Simulation summary

We ran r²SCAN+rVV10 on orthorhombic cesium nickel thallium arsenide CsNiTlAs2 [Cmcm] and found that its net moment is 0.00 μB/atom.
When MgTe (phase not stated) is measured, the cohesive energy is 2.86 eV per atom (heats of formation). When MgTe (wurtzite, P63mc) is measured, the density is 3.85 g/cm³. We ran r²SCAN+rVV10 on MgTe [Fm-3m] and found that its density is 4.85 g/cm³ and its cohesive energy is 3.15 eV/atom.
When hexagonal Sc2BeB2C [P-6m2] is calculated with DFT (r2SCAN), the density is 3.63 g/cm³, the energy above competing phases is 5 meV/atom, the cohesive energy is 6.03 eV/atom and the states at Fermi level is 0.32 per eV per atom.
When orthorhombic Li5OBr3 [Immm] is calculated with DFT (PBEsol), the static permittivity is 15.9.
When monoclinic barium yttrium silver oxide BaYAgO3 [C2/m] is calculated with an independent-particle absorption spectrum (r²SCAN, shifted to HSE06's gap), the electronic permittivity by independent particles is 4.46, the long-wave birefringence by independent particles is 0.015, the long-wave refractive index by independent particles is 2.11, the spread of the onset of absorption between polarisations is 0.98 eV and the calculated height of the onset of absorption above the band gap is 0.28 eV.
When trigonal NaAu3Bi2 intermetallic [P3m1] is calculated with DFT (PBE), the energy of formation is -0.11 eV/atom.
When RbHgAs [P63/mmc] is calculated with r²SCAN+rVV10, the density is 6.37 g/cm³, the energy above competing phases is -35 meV/atom, the cohesive energy is 1.99 eV/atom and the states at Fermi level is 0.03 per eV per atom.
When monoclinic Cs2GeBrCl3 [Cm] is calculated with hybrid DFT (HSE06), the calculated band gap is 2.86 eV.
We ran r²SCAN+rVV10 on chalcopyrite copper aluminum ditelluride and found that its static permittivity is 10.1.
When rhombohedral RbK2Ag3Bi2 intermetallic [R-3m] (element: Rb) is calculated with r²SCAN, harmonic, the root-mean-square displacement of Rb along one axis at 298 K by r2SCAN is 0.188 Å.
When ZrAu2Zn [P4/mmm] is calculated with anisotropic Eliashberg theory in PBEsol, the superconducting temperature by anisotropic Eliashberg theory is 0.9 K.
When hexagonal CsAu3 intermetallic [P-62m] is calculated with DFT (r2SCAN), the volume is 31.9 Å³/atom.
We ran r²SCAN+rVV10 on orthorhombic ThBC [Cmcm] and found that its highest plasma frequency of any direction is 5.04 eV and its difference between the highest and the lowest plasma frequency is 1.84 eV.
When rhombohedral strontium silver telluride Sr3Ag4Te [R-3m] is calculated with r²SCAN+rVV10, the density is 5.91 g/cm³, the energy above competing phases is 38 meV/atom, the cohesive energy is 3.30 eV/atom and the states at Fermi level is 0.37 per eV per atom.
We ran DFT (r2SCAN) on Sm2Bi2Si3O12 [I213] and found that its density is 6.20 g/cm³ and its energy above competing phases is 27 meV/atom.
When monoclinic gold chromium selenide AuCrSe4 [P2/m] is calculated with DFT (r2SCAN), the volume is 22.7 Å³/atom.
We ran DFT (r2SCAN) on monoclinic Ba(ClO2)2 (barium chlorite) [C2] and found that its electronic permittivity by r2SCAN is 2.82.
We ran r²SCAN with the coupling to phonons on tetragonal lanthanum iridium germanide LaIrGe [I41md] and found that its Sommerfeld coefficient γ in r2SCAN is 3.02 mJ/(mol K²).
We ran DFT (r2SCAN) on NaZnP [P-6m2] and found that its energy of formation is -0.52 eV/atom.
We ran DFT (r2SCAN) on orthorhombic BeInPO4 [Pna21] and found that its electronic permittivity is 4.04.
When orthorhombic YSeI [Pmmn] is calculated with DFT (PBE), the electron mass in the lightest direction is 0.73 mₑ, the electron mass in the heaviest direction is 19.41 mₑ, the density-of-states mass of the electrons is 2.72 mₑ, the electrons' distance to the next band at their edge is 0.31 eV, the electrons' least distance to the next band, among the states near their edge is 0.00 eV and the hole mass in the lightest direction is 0.36 mₑ.
We ran DFT (PBEsol) on Mg3CuIn2 [P4/mmm] and found that its phonon-limited resistivity at 300 K along the best direction is 6.49 μΩ cm, its ratio of the highest to the lowest resistivity by direction is 1.25, its phonon-limited resistivity at 77 K by Ziman's formula is 1.42 μΩ cm, its rise of the phonon-limited resistivity with temperature at 300 K is 0.35 % per K, its Drude lifetime of the electrons at 300 K is 9.6 fs and its plasma energy in PBEsol is 8.58 eV.
When cubic protactinium ruthenium carbide PaRu3C [Pm-3m] is calculated with DFT (r2SCAN), the net moment is 0.00 μB/atom.
We ran DFT (r2SCAN) on tetragonal CaTl2Pb intermetallic [P4/mmm] and found that its width of the hyperbolic range of photon energy is 0.00 eV, its chroma C* is 2, its lightness L* is 92, its redness a* is -1, its yellowness b* is 2 and its least plasma energy over polarisations is 7.25 eV.